{"compound": "Bi3Te4", "system": "point defect I_Te (6-fold site) in a sheet, 6.25% I-doped", "method": "DFT-r2SCAN", "near-Fermi-level density of states (DOS, window half-width ≈ 0.4 eV) [states/eV per atom]": 0.461}
{"compound": "Hf2GaN", "space_group": "R3m", "system": "neutral point defect Ga_Hf (site 1 of 2), supercell size: 28 atoms, reference: pure elements", "method": "PET-OMat-S (machine-learned potential)", "E_form [eV]": 2.6}
{"compound": "CrAu8Ag2 (010)", "space_group": "P-1", "system": "d_slab = 9.8 Å", "method": "DFT-HSE06", "remark": "not the ground state", "calculated bandgap energy [eV]": 0.0}
{"compound": "Au3Ag4Sn2", "space_group": "C2/m", "method": "PET-OMAD-S (machine-learned potential)", "mean atomic volume [Å^3/atom]": 18}
{"compound": "Ge7S2Te5", "space_group": "Cm", "method": "vdW-DF", "calculated widest DOS gap near the Fermi level E_F [eV]": 0.623, "calculated E_gap (HOMO-LUMO) [eV]": 0.623}
{"compound": "Ca2MgO3 (001)", "space_group": "Immm", "system": "d_slab = 19.5 Å", "method": "DFT-PBEsol", "ionization energy [eV]": 3.4}
{"compound": "1T-NbS2", "system": "point defect Si_S, 2.78% Si-doped", "method": "rVV10", "remark": "doubtful: the cells may differ in a second way, such as a distortion that only some of them made, so their differences needn't come from the stated change", "near-Fermi-level density of states (DOS, window half-width ≈ 0.4 eV) [states/eV per atom]": 0.509}
{"compound": "CoAu8 (100)", "space_group": "I4/mmm", "system": "d_slab = 4.3 Å", "method": "PBEsol+DMFT", "remark": "not the ground state", "largest persistent d-electron local moment in the paramagnet [μ_B]": 1.923, "maximum short-time (τ = 0) d-shell moment [μ_B]": 1.991}
{"compound": "CrTi2Te4", "space_group": "C2/m", "method": "DFT-PBEsol", "magnetization M [μ_B/atom]": 0.4}
{"compound": "delafossite PdCoO2", "space_group": "R-3m", "system": "point defect Cu_Pd, site fraction 1/7", "method": "DFT-r2SCAN", "remark": "doubtful: the average over energy may be far from the value at the Fermi level itself, and can even change the other way", "near-Fermi-level density of states (DOS, window half-width ≈ 0.4 eV) [states/eV per atom]": 0.189}
{"compound": "MgScInS4", "space_group": "Imma", "system": "point defect Te_S (next to 1 In, 1 Mg and 2 Sc), site fraction 1/16", "method": "DFT-PBEsol", "energy of substitution [eV]": 1.4}
{"compound": "Ta3B2", "space_group": "P4/mbm", "system": "point defect Cl_B, site fraction 1/12", "method": "PET-MAD-S 1.6 (machine-learned potential)", "energy of substitution [eV]": 3.6}
{"compound": "Sb4S3SeTe2", "space_group": "R3m", "system": "I substituting for S (site 2 of 3), 16.7% I", "method": "rVV10", "remark": "doubtful", "total spin moment per cell [μ_B]": 0.388, "maximum site-projected spin moment [μ_B]": 0.073}
{"compound": "Pt2In3", "space_group": "P-3m1", "system": "point defect Cu_In (6-fold site), site fraction 1/18", "method": "MACE-MPA-0 (machine-learned potential)", "energy of substitution [eV]": 0.6}
{"compound": "In2Ga2ZnCuO8", "space_group": "Pm", "method": "DFT-r2SCAN", "magnetization M [μ_B/atom]": 0.1}
{"compound": "HfRh3B", "space_group": "Pm-3m", "system": "Zr substituting for Hf, 1 in 7", "method": "r2SCAN-L", "calculated E_gap (HOMO-LUMO) [eV]": 0.000}
{"compound": "NiCuAl2", "space_group": "Cm", "system": "neutral point defect Ni_Al (next to 9 Al and 3 Ni), supercell size: 36 atoms, reference: pure elements", "method": "MACE-MPA-0 (machine-learned potential)", "E_form [eV]": -0.3}
{"compound": "Mo2Ni", "space_group": "I4/mcm", "method": "EAM (force field)", "K_0 [GPa]": 248}
{"compound": "wurtzite InN", "space_group": "P63mc", "system": "W substituting for In, 1 in 18", "method": "WC", "remark": "doubtful: it includes the strain energy of another functional's geometry", "energy of substitution [eV]": 0.3}
{"compound": "CaRhAsF", "space_group": "P4/nmm", "method": "r2SCAN+SOC", "near-Fermi-level density of states (DOS, window half-width ≈ 0.4 eV) [states/eV per atom]": 0.449}
{"compound": "Ti3Ir2In3", "space_group": "P-62m", "system": "(10-10) surface, 6.3 Å film", "method": "BEEF-vdW", "near-Fermi-level density of states (DOS, window half-width ≈ 0.2 eV) [states/eV per atom]": 0.842}
{"compound": "CaTlTeI", "space_group": "R3m", "system": "neutral point defect V_Ca, supercell size: 28 atoms, reference: pure elements", "method": "SevenNet-l3i5 (machine-learned potential)", "remark": "doubtful: it includes the strain energy of another functional's geometry", "E_form [eV]": 3.9}
{"compound": "monazite-type CaSO4", "system": "neutral point defect O_i, supercell size: 24 atoms, reference: pure elements", "method": "DFT-r2SCAN", "E_form [eV]": 2.8}
{"compound": "InGa5P3As3", "space_group": "P3m1", "system": "neutral point defect Li_i, simulation box of 36 atoms", "method": "DFT-HSE06", "calculated widest DOS gap near the Fermi level E_F [eV]": 1.148, "calculated E_gap (HOMO-LUMO) [eV]": 0.000}
{"compound": "Fe3Co3Ni (110)", "space_group": "I4mm", "system": "d_slab = 5.2 Å", "method": "DFT-r2SCAN", "mean NN distance [Å]": 2.453, "slab thickness between the outermost nuclei [Å]": 3.584, "minimum interatomic distance [Å]": 2.429}
{"compound": "ZrPd2Si2", "space_group": "Cmc21", "system": "neutral point defect Pd_Si (5-fold site), simulation box of 30 atoms", "method": "DFT-PBEsol", "near-Fermi-level density of states (DOS, window half-width ≈ 0.4 eV) [states/eV per atom]": 0.472}
{"compound": "wurtzite AlN", "space_group": "P63mc", "system": "Ru substituting for Al, 1 in 36", "method": "DFT-PBEsol", "energy of substitution [eV]": 6.7}
{"compound": "Pd7AlGe2 (100)", "space_group": "I4/mmm", "system": "d_slab = 8.0 Å", "method": "DFT-r2SCAN", "mean NN distance [Å]": 2.503, "slab thickness between the outermost nuclei [Å]": 6.401, "minimum interatomic distance [Å]": 2.456}
{"compound": "YOs2Si2", "space_group": "I4/mmm", "system": "neutral point defect Os_i, simulation box of 25 atoms", "method": "DFT-HSE06", "near-Fermi-level density of states (DOS, window half-width ≈ 0.4 eV) [states/eV per atom]": 0.384}
{"compound": "ordered Rb2S0.5Se0.5 (101)", "space_group": "P4/mmm", "system": "d_slab = 9.0 Å", "method": "MS0", "EA [eV]": 0.8}
{"compound": "Fe5Pt2PdNi2", "space_group": "P4/mmm", "method": "PET-OMat-S (machine-learned potential)", "elastic stiffness c44 [GPa]": 117.3, "Poisson's ratio (Hill)": 0.278, "longitudinal sound speed in the polycrystalline material [km s⁻¹]": 5.103, "transverse sound velocity v_t of the polycrystalline aggregate [km s⁻¹]": 2.831, "Debye temperature Θ_D from the average sound velocity [K]": 402.4}
{"compound": "Fe2P2O7 (010)", "space_group": "P21/c", "system": "d_slab = 9.8 Å", "method": "DFT-PBEsol", "ionization energy [eV]": 4.3}